Calculated properties

RPBE run on Sn2PbSi (R3m) finished: volume = 35.4 Å³ per atom